| Formula | Space group | System | Method | Remark | Result |
|---|---|---|---|---|---|
| cubic BaSrMnWO₆ | F4̄3m | pressure: 16 GPa | PBEsol+U | doubtful: the k-mesh, or the interpolation on it, may be too coarse | largest on-site spin moment 3.751 μ_B |
| HgMnTe2 | P-4m2 | -1.5% biaxial strain in the (001) plane | DFT-LDA | - | largest on-site spin moment 3.897 μ_B; strain energy per atom 1.753 meV/atom; mean in-plane normal stress in the tension-positive convention -0.610 GPa |